Simulation summary

| Compound | Space group | Method | Calculated band-gap energy [eV] |
|---|---|---|---|
| Zn$_2$Al$_2$O$_5$ | Ima2, No. 46 | DD-r2SCANH | 5.3 |
| TaV$_3$C$_2$N$_2$ | P3m1, No. 156 | PBEsol | 0.0 |
| CaLaLiS3 | C2/m | DD-r2SCANH+SOC | 3.0 |
| CaZn$_4$O$_5$ | C2/m, No. 12 | r²SCAN | 2.1 |